DFT results

[DFT (LDA)] Mo2NbSnS8 (space group Amm2, orthorhombic), -2.4% strain along [001], no Poisson relaxation: density of states within about 0.4 eV of the Fermi level = 0.451 states/eV per atom
[r2SCAN+D3(BJ)] Sn2V2SSe7 (space group P3m1, trigonal), at the lattice parameters of Ti2V2SSe7: density of states within about 0.4 eV of the Fermi level = 0.405 states/eV per atom, spin polarisation near the Fermi level = 10.56 %, largest spin moment on one atom = 1.202 μB
[GAM] TaWRh4Ni2 (space group C2, monoclinic): density of states within about 0.4 eV of the Fermi level = 0.673 states/eV per atom
[TM] Ba4NiBiO8 (space group Cmmm, orthorhombic), +4.5% uniaxial strain parallel to [001]: density of states within about 0.4 eV of the Fermi level = 0.197 states/eV per atom
[DFT (LDA)] PuB12 (space group Fm-3m, cubic), +3% uniaxial strain parallel to [001]: density of states within about 0.4 eV of the Fermi level = 0.301 states/eV per atom, spin polarisation near the Fermi level = 34.30 %, largest spin moment on one atom = 4.211 μB
[PBEsol+SOC] Sn5Ge10Pb (space group P3m1, trigonal), +2% (0001) biaxial strain: density of states within about 0.4 eV of the Fermi level = 0.140 states/eV per atom
[rVV10] Ti2NbMoSe8 (space group Cm, monoclinic), biaxially strained by +1.5% in the (100) plane, cell otherwise fixed: density of states within about 0.4 eV of the Fermi level = 0.617 states/eV per atom, spin polarisation near the Fermi level = 10.83 %, largest spin moment on one atom = 0.444 μB, energy relative to the unstrained cell = 4.954 meV/atom, mean in-plane stress, positive in tension = 2.313 GPa
[GAM] Fe5GaIn2 (space group P4/mmm, tetragonal), 15 GPa: density of states within about 0.4 eV of the Fermi level = 0.836 states/eV per atom, spin polarisation near the Fermi level = -61.28 %, largest spin moment on one atom = 2.900 μB